We ran HSE03 on rhombohedral O12Sc6Te [#148] and found that its calculated lowest direct band-gap energy E_dir is 5.147 eV. We ran MACE-MPA-0 (machine-learned potential) on orthorhombic ordered Ba1.5Ca0.5IrAgN [#69] and found that its Hill shear modulus is 22.39 GPa, its Young's modulus E in the Hill approximation is 57.66 GPa, its highest Γ-point phonon frequency of the simulation cell is 560.7 cm^-1, its ΔE_mix vs. P4/mmm Ba2IrAgN and P4/mmm Ca2IrAgN is 33.78 meV/atom, its Poisson's ratio (Voigt–Reuss–Hill average) is 0.287 and its longitudinal sound velocity vl (polycrystalline) is 3.244 km/s. When YScP2 [P4/mmm] is calculated with vdW-DF3-opt1, the calculated bandgap is 0.00 eV. When trigonal Ba2Cl2Te [#164] is calculated with HSEsol, the calculated bandgap is 3.65 eV.